First-principles data

Calculations on a full inhibitor layer of pyridine (bound by pyridine → pyridine*) on disordered RuO2 layer on Ru(0001), with 3.8 OH per nm² (a model of ruthenium's native oxide) (1.57 nm² cell, 1.9 molecules per nm²) with r2SCAN+rVV10 (remark: one more molecule would fit; one patch of a glass that a learned potential made) yield a mean N-Ru bond length to the surface of 2.07 Å, an average total Bader charge of the largest chemisorbed fragment of a molecule of 0.17 e and a supercell dipole moment change from the uninhibited surface, positive when the positive end points to the vacuum of 2.00 e Å.